First-principles data

When TiCu2 (space group Fd-3m) is calculated with HSE (remark: doubtful: it includes the strain energy of another functional's geometry), the energy relative to the P6/mmm phase is -10.93 meV/atom.

When VSn (space group P213) is calculated with HSE (remark: doubtful: it includes the strain energy of another functional's geometry), the energy relative to the P6/mmm phase is 252.6 meV/atom.